{"compound": "HfO2", "space_group": "#29", "system": "substitutional In impurity at the Hf site (In_{Hf}), charge +1, spin 1, about C1 symmetry, nucleus: O with 3 Hf at 2.11 to 2.25 Å and 1 O at 2.34 Å, 4.43 Å from the atom with the most spin", "method": "HSE", "remark": "a lower, rearranged state exists; the electron may be partly the host's own", "¹⁷O HFC principal value Aii (lowest in magnitude) [MHz]": 7.69, "¹⁷O A-tensor eigenvalue of intermediate magnitude [MHz]": 9.17, "largest-magnitude principal value of the ¹⁷O hyperfine tensor [MHz]": -91.4, "core-polarization contribution to the ¹⁷O isotropic hyperfine coupling constant [MHz]": 28.9}
{"compound": "theta-Al2O3", "space_group": "C2/m", "system": "Hf on Al's site, charge 0, spin 1/2, on the Al site with 6 O at a mean 1.93 Å, about Cs symmetry, nucleus: O with 3 Al at 1.78 to 1.84 Å, 3.15 Å from the atom with the most spin", "method": "HSE", "¹⁷O HFC principal value Aii (lowest in magnitude) [MHz]": -88.6, "¹⁷O A-tensor eigenvalue of intermediate magnitude [MHz]": -89.6, "largest-magnitude principal value of the ¹⁷O hyperfine tensor [MHz]": -117, "core-polarization contribution to the ¹⁷O isotropic hyperfine coupling constant [MHz]": 5.53}